Computed values

Calculations on the (001) AsCu3S3Se surface (space group Cm) (terminated by CuAs over 2 S) with r2SCAN yield a workfunction of 4.62 eV. With r2SCAN, we obtain for Sn_{Ga}–H_{i} in GaN an E_b (Sn_{Ga} (q = +1) + H_{i} (q = +1) → (Sn_{Ga}–H_{i}) (q = +2), positive if bound) of -0.48 eV and an E_b (Sn_{Ga} (q = +1) + H_{i} (q = -1) → (Sn_{Ga}–H_{i}) (q = 0), positive if bound) of 0.97 eV.